Calculated properties

We ran r2SCAN+rVV10 on a T-phase (P42/nmc) Hf0.5Zr0.5O2 (101) film with 5 layers of metal ions and vacuum on both sides (indexed on a 3.6 × 3.6 × 5.2 Å cell, Hf and Zr in alternate planes, with 4 × (O added as a peroxide) on each face per 45 Å² cell) (remark: not checked against measurements; it may have no barrier to the lower form; only metastable) and found that its cation layer 1–2 spacing change vs. bulk (layer 1 on the higher-E_vac side) is 3.6 %, its cation layer 2–3 spacing change vs. bulk (layer 1 on the higher-E_vac side) is 0.8 %, its cation layer 3–4 spacing change vs. bulk (layer 1 on the higher-E_vac side) is 1.8 % and its cation layer 4–5 spacing change vs. bulk (layer 1 on the higher-E_vac side) is 5.9 %.

We ran r2SCAN+rVV10 on a free-standing (110)-cut membrane of rutile-structured GeO2 (P42/mnm) comprising 4 cationic layers (2×1 cell, with 2 HCl taken up on each face per 36 Å² cell) (remark: not checked against measurements) and found that its interlayer relaxation between cation layers 1 and 2 relative to the bulk (numbered from the surface, averaged over both faces) is 0.2 % and its interlayer relaxation between cation layers 2 and 3 relative to the bulk (numbered from the surface, averaged over both faces) is -0.2 %.

When a T-phase (P42/nmc) HfO2 (101) film with 8 layers of metal ions and vacuum on both sides (indexed on a 3.6 × 3.6 × 5.2 Å cell, with 4 H2O taken up on each face per 45 Å² cell) is calculated with r2SCAN+rVV10 (remark: not checked against measurements; it may have no barrier to the lower form; only metastable), the interlayer relaxation between cation layers 1 and 2 relative to the bulk (numbered from the surface, averaged over both faces) is 1.1 %, the interlayer relaxation between cation layers 2 and 3 relative to the bulk (numbered from the surface, averaged over both faces) is 0.4 %, the interlayer relaxation between cation layers 3 and 4 relative to the bulk (numbered from the surface, averaged over both faces) is 0.2 % and the interlayer relaxation between cation layers 4 and 5 relative to the bulk (numbered from the surface, averaged over both faces) is 0.1 %.